Computed values

initially bare β-Si3N4(10-10), after replacing 2 N by 3 O at 2.3 places per nm², 1.32 nm² cell by r²SCAN+rVV10 (remark: a rebuilt layer, which a real surface needn't reach; from a provisional projection) -> mean ICOHP per O–Si bond, added O with 2 Si neighbours -8.27 eV, mean O-Si bond order (ICOBI) for added O bonded to 2 Si 0.73
aqueous reaction SiF$_{3}$-OB(OH)$_{3}$⁻ + H$_{3}$PO$_{4}$ (Si–O cleavage, cluster model of borosilicate glass), 3 further explicit waters, etchant at 1 mol/L, associative path by ωB97M-V/SMD//B3LYP-D4 (remark: this method missed its lab check) -> Int3 adduct free energy vs. free reactants (25 °C) -12.3 kJ mol⁻¹, Gibbs free energy change from the separated reactants to the fourth intermediate (an adduct) at 25 °C 10.3 kJ mol⁻¹, relative Gibbs energy of transition state 5 (Si–O scission, 25 °C, separated reactants = 0) 11.8 kJ mol⁻¹, Gibbs free energy of the product complex relative to the separated reactants at 25 °C -3.3 kJ mol⁻¹
L10 TiGa by hybrid DFT (HSE06) (remark: not checked against measurements) -> ballistic conductance per unit area across the (001) plane 0.583 ×10¹⁵ S/m², ballistic conductance per unit area across the (100) plane 0.731 ×10¹⁵ S/m², ballistic conductance per unit area across the (110) plane 0.809 ×10¹⁵ S/m², ballistic conductance per unit area across the (101) plane 0.719 ×10¹⁵ S/m², ballistic conductance per unit area across the (111) plane 0.798 ×10¹⁵ S/m², mean ballistic G/A, averaged over all planes 0.739 ×10¹⁵ S/m²
the gas-phase dissociative electron attachment e⁻ + Hf(NMe2)(OH) → Hf(OH) + NMe2⁻ by r²SCAN-D4//ωB97X-D3(BJ) (remark: not checked against measurements) -> reaction threshold energy from thermochemistry at 0 K 3.23 eV
non-crystalline AlN, reaction Al-N + HBr → Al-Br + H-N of one molecule with one Al-N bond, at one 1.86 Å bond picked for a low transition state, with the attacked Al bonded to 4 N, and the leaving N to 4 Al at angles of 86°, 107° and 162° to the bond by r²SCAN+rVV10 (remark: this method missed its lab check on reaction energies; a learned potential made the glass; other bonds change too; the search is unsure in glasses with a metal; the molecule falls apart with no barrier; the attacked bond doesn't fully break) -> reaction energy relative to the gas-phase molecule and the pristine glass (negative = exothermic) 0.13 eV
formation of GeCl$_{3}$SiCl$_{3}$ from GeCl$_{4}$ and SiCl$_{2}$ via gas-phase insertion by transition-state theory with Eckart tunneling on ωB97M-V//ωB97X-D3(BJ) (remark: this method missed its lab check on rates; may be far slower at low pressure) -> common logarithm of the high-pressure limiting rate coefficient in cm³ molecule⁻¹ s⁻¹ at 100 °C -20.2, common logarithm of the high-pressure limiting rate coefficient in cm³ molecule⁻¹ s⁻¹ at 200 °C -19.1, common logarithm of the high-pressure limiting rate coefficient in cm³ molecule⁻¹ s⁻¹ at 300 °C -18.3, common logarithm of the high-pressure limiting rate coefficient in cm³ molecule⁻¹ s⁻¹ at 400 °C -17.7
gas-phase dissociation Ni(CO)2(PMe3) → Ni(CO)(PMe3) + CO by ωB97M-V//ωB97X-D3(BJ) (remark: not checked against measurements) -> bond strength (BDE, 0 K) 1.36 eV
bare RuAl(110) surface, Br atom (bonded to Si, and to Ru of the surface; one of 2 alike) of intact adsorbed SiBr4, coverage 1.00 per nm² by r²SCAN ΔSCF on r²SCAN+rVV10 geometries (remark: not checked against measurements; at best metastable, as a reacted form is lower) -> Br 3d5/2 CLS vs. Si-bonded Br in gas-phase SiBr$_{4}$ (WF of the adsorbate-free surface added) -1.32 eV, initial-state component of the Br 3d5/2 binding energy shift with respect to Br bound to Si in gaseous SiBr$_{4}$, vacuum-referenced by adding the adsorbate-free surface's work function 1.23 eV, final-state term of ΔBE(Br 3d5/2) vs. Br bonded to Si in gas-phase SiBr$_{4}$, after adding the work function Φ of the adsorbate-free surface -2.55 eV
reaction chain-C6* → 2 CCC* on Al-terminated θ-CuAl2(001), chain-C6: a chain of bare carbon atoms by harmonic transition-state theory on r²SCAN+rVV10//rev-vdW-DF2 (remark: the same calculation in rev-vdW-DF2 missed its lab check on barriers; a much lower path may exist) -> decadic logarithm of the forward rate coefficient in s⁻¹ at 200 °C -5.0, decadic logarithm of the forward rate coefficient in s⁻¹ at 300 °C -1.9, decadic logarithm of the forward rate coefficient in s⁻¹ at 400 °C 0.2
Ge_Se in a puckered GeSe single layer without substrate by r²SCAN+rVV10 (remark: an unsure charge correction; such values missed their lab check) -> (-/2-) charge transition level above the VBM 1.82 eV, (-/2-) charge transition level below the CBM -0.21 eV, CTL (-1/-2) w.r.t. vacuum -3.17 eV
c-Si, Au–B complex (Au$_{Si}$–B$_{Si}$), charge +1, spin 1/2, about C3v symmetry, nucleus: Si with 4 Si at 2.35 to 2.38 Å, 7.92 Å from the atom with the most spin, mean of 3 alike by hybrid DFT (HSE06) (remark: sensitive to the k-mesh) -> Voronoi atomic spin population ρ 0.009 electrons, local p-channel spin population (PAW-sphere projection) 0.003 electrons
NiSi (Pnma), V_Si–Cl complex, Cl next to 6 Ni, including the vacancy's formation, Cl taken from HCl with release of H2, removed Si referred to the pure element by DFT (r2SCAN) (remark: not checked against measurements) -> dissolution energy neglecting zero-point vibrations 3.39 eV, heat of solution with zero-point correction 3.39 eV